Calculated properties

r2SCAN meta-GGA run on Cs2YZn3F12 (R-3m) finished: computed E_gap = 0.00 eV
GW (G0W0 from r2SCAN) run on PbZrO3 (P4mm) finished: computed E_gap = 3.46 eV
HSE06 hybrid DFT run on C15H22O3 (P1) finished: computed E_gap = 4.88 eV
HSE06 hybrid DFT run on FrAcSe2 (R-3m) finished: computed E_gap = 3.18 eV
r2SCAN meta-GGA run on Sc4Bi2AsP (P2/m) finished: computed E_gap = 0.00 eV
r2SCAN meta-GGA run on LaAlO3 (P-1) finished: computed E_gap = 5.02 eV [experimental value: LaAlO3 (perovskite, R-3c): band gap 5.6 eV]
HSE06 hybrid DFT run on TlAg2CaF8 (P2/m) finished: computed E_gap = 0.22 eV
HSE06 hybrid DFT run on Mg2SnSiAs4 (I-4) finished: computed E_gap = 1.89 eV
HSE06 hybrid DFT run on C5H8BF3N2 (P21/m) finished: computed E_gap = 5.17 eV
HSE06 hybrid DFT run on K2Cu3InF12 (C2/m) finished: computed E_gap = 0.00 eV
HSE06 hybrid DFT run on Ba3InGaSn2 (Imm2) finished: computed E_gap = 0.00 eV
r2SCAN+U+rVV10 run on Cs2RbMn2Cl7 (I4/mmm) finished: computed E_gap = 4.73 eV